Calculated properties

| compound | space group | case | theory | remark | result |
|---|---|---|---|---|---|
| CH2NHC adsorbed on Ru(10-11) | - | - | rev-vdW-DF2 | this method missed its lab check | formation energy E_f with respect to gaseous CH4, NH3 and H2 1.58 eV |
| RhSi (rhodium silicide) | Pnma, orthorhombic | - | optB88-vdW//rev-vdW-DF2 | - | harmonic formation enthalpy at 298 K -0.716 eV atom⁻¹ |
| 4-atom platinum nucleus on the clean AlN(10-10) surface | - | unreacted with the surface | HSE06+D3(BJ)//r2SCAN+rVV10 | the same calculation in r2SCAN+rVV10 missed its lab check; a larger cell may hold a lower, longer shape | energy of the heaped or upright form less the flat-lying form 0.24 eV |
| Si2H6(ads) on a-HfO2, OH site density 6.7 /nm² | - | coverage 0.84 per nm², intact | r2SCAN+rVV10 | one small patch, and a learned potential made the glass | distortion energy of the surface on adsorption 0.02 eV; distortion energy of the adsorbate, E_dist,ads 0.01 eV; interaction energy of the deformed adsorbate and surface -0.63 eV; ΔEc,nl on adsorption (nonlocal dispersion term) -0.36 eV |
| BN (boron nitride) | F-43m, cubic | Mn incorporated on the B sublattice, in its lowest form at each charge | DD-r2SCAN | the spin is unsure; not checked against measurements | (0/-) thermodynamic transition level above the valence band edge 3.19 eV; pressure coefficient of the (0/-1) transition level relative to the valence band maximum 10 meV/GPa; pressure coefficient of the energy separation from the (0/-1) level up to the CBM -6 meV/GPa |
| TiN (titanium nitride) | Fm-3m, cubic | freestanding 1.48-nm-thick (100)-oriented thin film, 7 atomic layers, 300 K, current along [001] | PBEsol on rescaled r2SCAN geometries | not checked against measurements | Sharvin conductance per unit width with EF shifted by -0.2 eV 20.0 G₀/nm; Sharvin conductance per unit width with EF shifted by -0.1 eV 21.1 G₀/nm; Sharvin conductance per unit width with EF shifted by +0.1 eV 23.5 G₀/nm; Sharvin conductance per unit width with EF shifted by +0.2 eV 25.1 G₀/nm |
| reaction Ir(MeCp)(chd)* + O* → Ir(cyclo[CH2CHCHCHCHCH])(MeCp)* + OH* on Ir(211) | - | chd: 1,3-cyclohexadiene | harmonic transition-state theory on rev-vdW-DF2 | this method missed its lab check on barriers; a pose with a barely broken bond is lower; a much lower path may exist | log10 of the reverse rate coefficient in s⁻¹ per surface site at 300 °C, for unit coverages of the reacting species -11.0 |
| PdAl2 | Fm-3m, cubic | averaged over orientations, single crystal with fully diffuse surfaces | r2SCAN + SOC + a Boltzmann size-effect model | not checked against measurements; its bulk resistivity comes from a calculation that missed its lab check | resistivity at 295 K for a film thickness of 5 nm 13.8 uOhm cm; resistivity at 295 K for a film thickness of 10 nm 10.2 uOhm cm; resistivity at 295 K for a film thickness of 20 nm 8.23 uOhm cm; resistivity at 295 K for a film thickness of 50 nm 7.06 uOhm cm |
| the aqueous cleavage of the Ge-H bond of Ge(GeH3)2F-H (a cluster model of germanium) by water | - | 3 further explicit waters, in pure water, associative path | ωB97M-V/SMD//B3LYP-D4 | this method missed its lab check; ωB97M-V's barriers for Ge and SiGe are far above those from measured etch rates | ΔG‡(25 °C, largest rise from reactants or any earlier minimum) 140.7 kJ/mol; log10 of the Eyring rate constant per bond (s⁻¹) in pure water at 25 °C -11.8 |
| dissociation of adsorbed CNH into adsorbed CN and H on W(110) | - | - | harmonic transition-state theory on RPBE//rev-vdW-DF2 | - | log10 of the forward rate constant in s⁻¹ at 200 °C 5.1; log10 of the forward rate constant in s⁻¹ at 300 °C 6.5; log10 of the forward rate constant in s⁻¹ at 400 °C 7.6; log10 of the reverse rate coefficient in s⁻¹ per surface site at 300 °C, for unit coverages of the reacting species -1.6 |
| a-TiO2 (4.1 OH/nm²) | - | reaction O-H* + Hf(NO3)4 → O-Hf(NO3)3* + HNO3, 1.46 nm² cell | r2SCAN+rVV10 | not checked against measurements; one patch of a glass that a learned potential made | adsorbed-product state energy with respect to the isolated reactants -1.10 eV; reaction energy including product desorption, relative to the separated reactants -0.16 eV; gaseous product desorption energy 0.94 eV |
| amorphous multicomponent oxide with In, Ga and Zn cations in a mole ratio of 5:1:6 | - | nearest metal to an H on metal at an O vacancy holding one H (charge -1; with two electrons trapped on metals) | LAK ΔSCF on r2SCAN geometries | not checked against measurements; a learned potential made the glass; most sites may ionize in a larger cell; some sites aren't minima in HSE06; some sites include a lasting rearrangement of the glass; most sites are probably less stable than at charge +1 | 1-sigma scatter of the Ga 2p core-electron binding energy shift (ΔCEBE) across 4 sites where the atom concerned is gallium 0.31 eV |
| P21/c ZrO2 with 6.25% of the cations replaced by Pr, charge-balanced by O vacancies at 1.56% site concentration | - | stress-free, one quasi-random Zr30Pr2O63 cell | r2SCAN+rVV10 | not checked against measurements; 4f levels left out | calculated bandgap energy (counting any defect levels) 3.91 eV |
| w-GaN with a 180° domain wall on (11-20) | - | the armchair inversion boundary, at -2% biaxial strain across the polar axis | r2SCAN+rVV10 | not checked against measurements | areal energy density of the domain wall 450 mJ/m²; domain-wall migration barrier per unit area 373.5 mJ/m²; activationless field for motion of the whole domain wall at 0 K 30 MV/cm; polarization change across the domain wall 285.3 μC/cm² |
| bare Ge(100) p(2×2) surface with tilted dimers | - | C atom (in CH3; bonded to 3 H, and to Ge of the surface) of reacted GaMe3 (split into C2H6Ga (on Ge) and CH3 (on Ge)), coverage 0.78 per nm² | r2SCAN ΔSCF on r2SCAN+rVV10 geometries | its lab check passed, but had no case like this; other products may be lower | EB(C 1s) (adsorbate-free surface E_vac = 0, calibrated to one experimental line) 288.58 eV |
| amorphous In-Ga-Zn oxide (In:Ga:Zn = 3:1:1) | - | O atom (of a hydroxyl; neighbours Zn at 2.12 Å (which has 4 O), In at 2.20 Å (5 O), In at 2.27 Å (4 O); H at 0.985 Å; 0.99 Å from the defect) at interstitial H (charge -1; as a hydroxyl; nearest metals In at 2.5 Å, Zn at 2.7 Å, In at 2.7 Å, In at 2.8 Å and Zn at 3.1 Å) | HSE06 on r2SCAN geometries | such values missed their lab check; a learned potential made the glass; it may ionize in a larger cell; metals trap two of the electrons, and in HSE06 such forms are almost never as stable as charge +1 | ¹⁷O C_Q -5.48 MHz; EFG asymmetry parameter η 0.31 |
| 4H-SiC | P63mc | Se on C's site, 4H polytype, hexagonal (h) C site, charge +2 | HSE06 | - | smallest eigenvalue of the on-site force-constant matrix of Se 22.3 eV/Å²; intermediate principal on-site spring constant k_mid of selenium 22.6 eV/Å²; on-site force constant of Se along the stiffest direction 22.6 eV/Å² |
| α-Al2O3 | R-3c | P on O's site, in its lowest form at each charge | HSE06 | the supercell may bias an open shell's anisotropy; not checked against measurements | change in defect formation energy at -1.5% volumetric strain under hydrostatic deformation, charge state 0 402 meV; change in defect formation energy at +1.5% volumetric strain under hydrostatic deformation, charge state 0 -394 meV; strain-induced shift in formation energy under -2% in-plane biaxial strain on (001), charge state q = 0 884 meV; strain-induced shift in formation energy under +2% in-plane biaxial strain on (001), charge state q = 0 -896 meV; strain-induced shift in formation energy for the lowest-energy defect orientation, uniaxial stress along [100], -1% strain, q = 0 148 meV; strain-induced shift in formation energy for the lowest-energy defect orientation, uniaxial stress along [100], +1% strain, q = 0 -175 meV |
| O vacancy in a stack of amorphous Al2O3 sandwiched between TaN(001) electrodes | - | 2.1 Å from the electrode's outer plane at interface 2, at a site bonded to 3 Al + 1 Ta, 8.0×10¹³ per cm² | HSE06 | one site in one model; the defect moves or rebonds away from this site; not checked against measurements | defect formation energy at the electrode Fermi level, referenced to O2 molecules 4.26 eV; reaction energy for moving this site's oxygen atom to the nearer interface (negative = exothermic) -1.05 eV |
| TS of the silylation GaF3(g) + Si2H6(g) → Ga(SiH3)F2(g) + SiH3F(g) | - | singlet path | ωB97X-D3(BJ) | - | breaking Ga–F bond length 1.90 Å; Mayer bond index of the breaking Ga···F bond 0.52; interatomic distance of the Si–Si bond undergoing cleavage 2.60 Å; MBO of the breaking Si–Si bond 0.63; r(Ga–Si) for the bond being formed 2.47 Å; Mayer's bond order for the nascent gallium-silicon bond 0.48 |
| elementary step HCl* + O* → OH* + Cl* on RhAl(110) with mixed Al/Rh termination | - | - | harmonic transition-state theory on optB88-vdW//rev-vdW-DF2 | the same calculation in rev-vdW-DF2 missed its lab check on barriers; no saddle, as the path falls straight to the products | log₁₀(k1/s⁻¹), forward step, per site with θ = 1 for each adsorbed reactant, T = 200 °C 12.3; log₁₀(k1/s⁻¹), forward step, per site with θ = 1 for each adsorbed reactant, T = 300 °C 12.2; log₁₀(k1/s⁻¹), forward step, per site with θ = 1 for each adsorbed reactant, T = 400 °C 12.0; log10 of the reverse rate coefficient in s⁻¹ per surface site at 300 °C, for unit coverages of the reacting species 5.2 |
| gaseous Ru(dmpd)⁻ | - | triplet, anion of: (2,4-dimethylpentadienyl)ruthenium | B2GP-PLYP-D3(BJ)//ωB97X-D3(BJ) | - | Eel(quintet) − Eel(triplet) 0.64 eV |
| a-Si:H (10% H, H12Si108 cell) | - | reaction Si-Si + H2 → Si-H + H-Si of one molecule with one Si-Si bond, mean over 3 typical bonds | r2SCAN on r2SCAN+rVV10 geometries | barely checked against measurements; a learned potential made the glass; some cells of the glass have a lower form; probably about 0.2 eV too low, to judge by coupled cluster on molecules | energy of the activated complex relative to the free gas and the bare glass 2.14 eV |
| Zr-substituted perovskite SrTiO3 (1 Zr on Ti sites per 4 formula units) | - | (110) film at -2% biaxial strain, space group P1, pseudocubic axes a ≤ b, single domain at 0 K and fixed strain | r2SCAN+rVV10 with PBEsol's Born charges and ε∞ | this method missed its lab check; for one orientation of the dopants; seems to include a switch that may be irreversible; the cell is polar, so this may be a frozen ferroelectric's response; omits the quantum motion that keeps real SrTiO3 non-polar | out-of-plane dielectric constant between fields of ±1 MV/cm 218; electric-field-induced polarisation at 1 MV/cm along the stiffer of the two film-normal directions 5.07 μC/cm²; out-of-plane Wst at 1 MV/cm (stiffer field polarity) 2.46 J/cm³ |
| gas-phase reaction Cu(triaz) → Cu + triaz | - | triaz: 1,3-diisopropyltriazenido | ωB97M(2)//PBE0-D3(BJ) | not checked against measurements | BDE_298 278.8 kJ/mol |
| N-vacancy defect near the interface between SiO2 and GaN(1-100) | - | 1.8 Å into the GaN from interface 2, at a site bonded to 4 Ga | HSE06 | one site in one model; one charge is only metastable; this method missed its lab check; includes rebonding | ΔQ between the relaxed geometries of charge states -1 and -3 8.1 amu^½ Å |
| gas-phase dissociative ionization e⁻ + AlMe2(NH2) → AlMe2 + NH2⁺ + 2 e⁻ | - | - | ωB97M-V//ωB97X-D3(BJ) | not checked against measurements | thermodynamic threshold energy at 0 K 15.88 eV |
| ZrRu2 | P63/mmc | r2SCAN structure | PBEsol | - | average Fermi velocity 2.38 ×10⁵ m/s |
| thiospinel nickel cobalt sulfide | - | r2SCAN structure | LAK | - | product of bulk resistivity and electron mean free path, ρ₀λ, for constant mean free path 20.3 ×10⁻¹⁶ Ω m² |
| wurtzite AlN with 16.7% Zn and 16.7% Hf on the cation sublattice | - | stress-free, one quasi-random Al32Zn8Hf8N48 cell, single domain | LDA | not checked against measurements | stress-form piezoelectric constant (e33) 2.32 C/m2; stress-form piezoelectric constant (e31) -0.72 C/m2; stress-form piezoelectric constant (e15) -0.34 C/m2; effective thin-film piezoelectric coefficient e31,f -1.90 C/m2 |
| amorphous InGaZnO4 of low density (5.53 g/cm³) | - | O atom (bonded to 2 In, 1 Ga and 1 Zn at 1.85 to 2.47 Å), defect-free, quenched sample 3 | LAK on r2SCAN geometries | such values missed their lab check; a learned potential made the glass | ¹⁷O C_Q 4.82 MHz |
| base-centered orthorhombic (BCO) nitinol | - | axes a < c < b | PBEsol + Boltzmann transport with electron-phonon scattering | the same calculation in r2SCAN missed its lab check on Hall coefficients for a constant mean free path | ordinary Hall coefficient R0 at 295 K in a weak field parallel to a (negative for electron-like carriers) -7.88 ×10⁻¹⁰ m³/C; ordinary RH at 295 K (H ∥ b, low-field limit, negative if electron-like) 5.55 ×10⁻¹⁰ m³/C; ordinary part of the weak-field Hall coefficient at 295 K for H//c (RH < 0 if electron-like) -4.45 ×10⁻¹⁰ m³/C; directionally averaged low-field Hall coefficient R0 at T = 295 K -2.26 ×10⁻¹⁰ m³/C; phonon-limited Hall mobility at 295 K from direction-averaged transport coefficients 6.9 cm²/(V s) |